Simulation summary

optB88-vdW//r2SCAN+rVV10 predicts that the reaction N-H* + Ge2H6 → N-GeH3* + GeH4 on amorphous Si₃N₄ film surface with NH₂ and NH site densities of 4.3 and 4.3 nm⁻², respectively (in-plane cell area 1.16 nm²) (remark: not checked against measurements; its edge-sharing tetrahedra may be unusually reactive; one patch of a glass that a learned potential made; the slab has a lower form) has a ΔEr for forming the adsorbed products from the non-interacting reactants of -0.33 eV, a reaction energy including product desorption, relative to the separated reactants of 0.04 eV and a desorption energy of the gaseous by-product of 0.37 eV. scalar-relativistic LDA predicts that a two-atom system of uncharged Mg and Re in free space (state: lowest found, energy reference: free atoms) (remark: not checked against measurements; lacks spin-orbit coupling, which matters here) has a two-body interaction energy at 2.6 Å separation of -0.489 eV. r2SCAN gives an O atom (bonded to 3 In and 1 Ga at 2.11 to 2.28 Å) in amorphous In-Ga oxide (In:Ga = 1:1) (defect-free, quenched sample 4) (remark: such values missed their lab check; a learned potential made the glass) a ¹⁷O quadrupolar coupling constant C_Q of -2.46 MHz and a η (EFG) of 0.23. HSE06 on r2SCAN geometries gives an O atom (bonded to 2 In and 2 Ga; 2.85 Å from the defect) at interstitial H (charge -1; as H on metal; nearest metals Zn at 1.6 Å, Zn at 2.0 Å, Ga at 2.5 Å, In at 3.2 Å and In at 3.2 Å) in amorphous InGaZnO_x (In/Ga/Zn molar ratio 4/2/3) (remark: such values missed their lab check; a learned potential made the glass; usually not the lowest form at this charge) a ¹⁷O quadrupolar coupling constant C_Q of 3.34 MHz. r2SCAN+rVV10 gives the band of the Si-O stretch of OH bonded to Si (mixed with the bend of OH bonded to Si; motion of the slab's own bonds; 3 modes per cell) at the reacting site before the step O-H* + Mo(NtBu)2(NMe2)2 → O-Mo(NtBu)2(NMe2)* + HNMe2 on low-cristobalite SiO₂(101) (single-silanol coverage: 4.9 nm⁻²) (1.6 nm² per periodic cell) (remark: not checked against measurements) an infrared band strength per cell for out-of-plane polarisation of 410 km/mol. PBE0-D3(BJ)//ωB97X-D3(BJ) gives gaseous PMe3 (name: trimethylphosphine) an IE_v of 8.36 eV. B3LYP-D4/C-PCM with no outer waters predicts that aqueous-phase [Ni(C₃H₆NO₃)(H₂O)₄]+ (octahedral, triplet, ligand bound by 1 amine N and 1 carboxyl O, protonated at alcohol O; ligand, in any protonation state: L-serinate) has an O–H bond length of the H with the most positive partial charge of 0.971 Å, a zero-point energy of 533.9 kJ/mol and a coordination number of the Ni center of 6. r2SCAN ΔSCF on r2SCAN+rVV10 geometries predicts that a surface Cu atom (bonded to H and 9 Cu, and to Al of the adsorbate; 0.1 Å above the adsorbate-free surface's top heavy atom; one of 2 alike) beside reacted AlH3(NMe3) (split into C3H11AlN (on Cu) and H (on Cu)) on bare Cu(111) (coverage 1.14 per nm²) (remark: its lab check passed, but had no case like this; other products may be lower) has a Cu 2p3/2 core-electron binding energy (CEBE) from EF on a scale anchored to one measured line of 933.12 eV, an EB(Cu 2p3/2) − EB(substrate Cu 2p3/2) of 0.31 eV, an initial-state Cu 2p3/2 chemical shift referenced to the substrate signal of 0.45 eV and a core-hole screening contribution to the Cu 2p3/2 BE shift relative to the substrate signal of -0.14 eV. LDA predicts that the polar Pca2₁ phase of HfO₂ with 6.25 cat.% Y and compensating vacancies on 1.56% of O sites ((001)-oriented film, ε = -2% (biaxial), one Hf₃₀Y₂O₆₃ special quasirandom structure, monodomain, x1 along the long cell axis, x3 along P referenced to fluorite) (remark: not checked against measurements) has a piezoelectric stress coefficient e33 of -0.94 C/m2, a piezoelectric stress coefficient e31 of -0.49 C/m2, a piezoelectric stress coefficient e32 of -1.42 C/m2, a piezoelectric stress coefficient e15 of 0.07 C/m2 and a piezoelectric stress coefficient e24 of 0.83 C/m2. r2SCAN predicts that the polar Pca2₁ phase of Hf₀.₅Zr₀.₅O₂ with 3.12 cat.% Ba and compensating vacancies on 1.56% of O sites ((111) epitaxial film, +2% biaxial strain, alloy modeled by one Zr₁₆Hf₁₅BaO₆₃ SQS) (remark: not checked against measurements) has a theoretical bandgap energy (counting any defect levels) of 4.29 eV. RPBE predicts that interstitial oxygen at the 48.9° (1 4̄ 0)/(1̄0 2̄ 7) asymmetric Σ51 grain boundary in bcc Mo (number 49 of 121 candidate sites, most stable first, ranked by a machine-learned force field, solute areal density 0.81 nm⁻²) (remark: not checked against measurements) has an E_seg relative to the most stable site in bulk Mo (negative if bound) of -1.78 eV. r2SCAN+rVV10 predicts that the band of the bend of NH bonded to three Ga (2 modes per cell) at the reacting site before the step H* + H* → H2(g) (at two bonded surface atoms (Ga-H and N-H)) on otherwise clean GaN(10-10) (1.3 nm² per periodic cell) has an intensity-weighted mean harmonic frequency of 943 1/cm and a harmonic wavenumber with deuterium substituted for hydrogen of 733 1/cm. r2SCAN predicts that HfO₂ (hafnium oxide) in P2₁/c (baddeleyite lattice, a < b < c, β = 100°, stretched along [100], other σij = 0) has a lateral strain ε_lat parallel to [010] at 11.2% axial extension of -3.2 % and a lateral strain ε_lat parallel to [010] at 11.6% axial extension of -3.4 %. r2SCAN gives Al-site Mo in ScAl₇N₈ in Cm (ordered alloy, Wyckoff position 2a, coordinated by 4 N at an average distance of 1.91 Å) (remark: the spin is unsure) a Mo local moment for q = +2 (PAW sphere) of 0.81 μB, a Mo local moment for q = +1 (PAW sphere) of 1.60 μB, a Mo local moment for q = 0 (PAW sphere) of 2.16 μB, a Mo local moment for q = -1 (PAW sphere) of 2.60 μB and a Mo local moment for q = -2 (PAW sphere) of 1.83 μB. r2SCAN+rVV10 gives the ligand transfer F* + NbCl5 → Cl* + NbFCl4, which hands Cl to a top Al atom (originally bonded to 3 O and 3 F) on surface-fluorinated α-Al₂O₃(0001), 15.3 F nm⁻² (1.37 nm² slab cell) a ZPVE correction to the adsorption energy before reaction of 0.01 eV. harmonic transition-state theory on RPBE//rev-vdW-DF2 gives the elementary step Al(CH₃)₃Br* + * → Al(CH₃)₂Br* + CH₃* on Al-terminated Al₃Ti(110) (remark: only an estimate, as no saddle converged; further bonds break past the saddle) a log10 kf(200 °C) in s⁻¹ of 9.8, a log10 kf(300 °C) in s⁻¹ of 10.4 and a log10 kf(400 °C) in s⁻¹ of 10.7. rev-vdW-DF2 gives the reaction Ru(CH3NC(CH3)NCH2)* → Ru* + CH3NC(CH3)NCH2* on Ru/Si-terminated CsCl-type RuSi(110) (remark: this method puts whole depositions too far uphill) a reaction energy relative to isolated adsorbed species, without coadsorbate interactions of 0.64 eV. DD-RSH-CAM + a hydrogenic model with r2SCAN's band mass predicts that interstitial B in cubic perovskite strontium titanate (remark: a lower state may be missing; this method missed its lab check) has an ε(+3/+2) − Ev of 4.27 eV, an Ec − ε(+3/+2) of 0.00 eV, an ε(+2/+1) − Ev of 4.27 eV, an Ec − ε(+2/+1) of 0.00 eV, an ε(+1/0) − Ev of 4.27 eV and an Ec − ε(+1/0) of 0.00 eV. rev-vdW-DF2 gives *CH₂C(O)CHC(CH₂)O + *O → *CH₂C(O)CHC(CH)O + *OH on Rh(111) a transition-state C–H bond length for the bond being broken of 1.53 Å, a length of the forming H-O bond in the transition state of 1.13 Å, an abs(ν_imag) at the TS, rigid slab of 944 1/cm, a net Bader charge on the adsorbate in the activated complex of -1.35 e and a ZPE difference between transition state and initial state of -0.18 eV. HSE06 ΔSCF on r2SCAN geometries predicts that Ge-site P neighboring interstitial O in zinc blende SiGe (an ordered alloy, charge -1, atom: P with 4 Si at 2.28 to 2.39 Å and 1 O at 2.59 Å, part of the defect) (remark: such values missed their lab check, which had only other elements; one k-point can split like atoms by about 0.3 eV) has a P 2p core-level shift with respect to P_Ge in the +1 charge state of -1.35 eV. r2SCAN gives an O atom (bonded to 3 In and 1 Zn; 3.58 Å from the defect) at an O vacancy (charge 0; the missing O was bonded to 2 In and 1 Ga; nearest metals In at 1.7 Å, In at 1.8 Å, Ga at 2.2 Å, In at 3.6 Å and Zn at 3.8 Å) in amorphous InGaZnO_x (In/Ga/Zn molar ratio 10/1/1) (remark: such values missed their lab check; a learned potential made the glass; it may ionize in a larger cell) a ¹⁷O quadrupolar coupling constant C_Q of 3.83 MHz and a η (EFG) of 0.76. HISS gives chlorine substituting for oxygen in amorphous indium zinc oxide with In:Zn = 1:1 (at an O site with original In–O bond lengths of 2.08, 2.12 and 2.15 Å, EF at the CBM, referenced to ½Cl₂ and ½O₂) (remark: a learned potential made the glass; not checked against measurements; one site in one model; may include the glass's own relaxation) a formation energy in charge state -1 of 2.41 eV. r2SCAN on PBEsol geometries gives the amorphous phase of Mo₄₈Si₁₂C₄₀ (structure obtained by quenching the liquid) (remark: some light atoms bonded to each other; a learned potential made the glass) an approx. PDOS_Mo(EF)/ΣPDOS(EF) of 90 %, an approx. PDOS_Si(EF)/ΣPDOS(EF) of 2 % and an approx. PDOS_C(EF)/ΣPDOS(EF) of 8 %. PBE0-D3(BJ)//ωB97X-D3(BJ) predicts that the Br-loss channel forming NbBr₄⁻ in DEA to gaseous NbBr₅ (remark: not checked against measurements) has a minimum energy thermochemically required for the reaction at 0 K of -0.54 eV. scalar-relativistic Hartree-Fock gives a two-atom system of uncharged F and Kr in free space (state: lowest found, energy reference: free atoms) (remark: not checked against measurements) a two-body interaction energy at 0.15 Å separation of 10741.0 eV, a two-body interaction energy at 0.2 Å separation of 6253.0 eV, a two-body interaction energy at 0.25 Å separation of 4007.3 eV, a two-body interaction energy at 0.3 Å separation of 2641.3 eV, a two-body interaction energy at 0.35 Å separation of 1798.5 eV and a two-body interaction energy at 0.4 Å separation of 1264.1 eV. RPBE//rev-vdW-DF2 predicts that the elementary step AlH(CH₃)₂* + IrF₆* → AlH(CH₃)₂F* + IrF₅* on Al/Ir-terminated IrAl(110) (remark: a bond is so stretched that an adsorbate may be little more than its pieces; the surface itself rearranges; the barrier may be far too high, as the path may not begin at the reactant's lowest pose; the saddle is mainly another motion than the bond's breaking; further bonds break past the saddle) has an activation energy relative to the separately adsorbed reactants of 0.67 eV. ωB97M-V//ωB97X-D3(BJ) predicts that the gas-phase dissociative ionization e⁻ + IrH(PF3)3 → Ir(PF3)3⁺ + H + 2 e⁻ (remark: not checked against measurements) has a minimum energy thermochemically required for the reaction at 0 K of 10.95 eV. r2SCAN+rVV10 predicts that La-doped tetragonal (P42/nmc) Hf₀.₅Zr₀.₅O₂ with La on 6.25% of cation sites and compensating vacancies on 1.56% of O sites (polar-phase (111) in-plane lattice, ε∥ = +1%, this phase in its lowest-energy epitaxial orientation, single quasirandom Hf₁₅Zr₁₅La₂O₆₃ supercell) (remark: not checked against measurements; the tetragonal cell is distorted, and is tetragonal only on average) has an average ion-clamped dielectric constant ε∞ of 4.85. r2SCAN on PBEsol geometries predicts that randomly placed Si vacancies in PtSi (platinum silicide) in Pnma (concentration 24% on the silicon sublattice, 12.0 per 100 sites overall) (remark: the perfect host distorts too; a cell changed shape, which a film might not allow) has a density of states at the Fermi level of 0.29 states/(eV atom). r2SCAN + Boltzmann transport with a constant mean free path gives CuSe2 in Pnnm (r2SCAN structure, axes c < a < b) (remark: this method missed its lab check) a 1/(e·abs(mean RH)) at 295 K of 2.95 ×10²² cm⁻³ and a Hall-effect mobility at 295 K per nm of carrier mean free path of 1.56 cm²/(V s). rev-vdW-DF2 with HSE06 band edges predicts that interstitial F in cubic ceria (Δμi = 0 for all elements, relative to the elemental phases) (remark: a lower state may be missing; not checked against measurements) has a formation energy with the Fermi level at midgap of -1.41 eV and a ground-state defect charge for EF − EV = Eg/2 of -1 e. r2SCAN+rVV10 predicts that imidazole adsorbed on TiN(111), with a full layer of O in the places of the next N, and H on one O in three (coverage 1.08 per nm², intact) (remark: an idealized termination) has an adsorbate net charge from Bader analysis of 0.08 e and a change in surface work function due to the adsorbate of -0.79 eV.